Simulation summary

Calculations on AuPtCa$_2$ [P4/mmm] with r²SCAN yield a formation enthalpy of -0.89 eV atom⁻¹.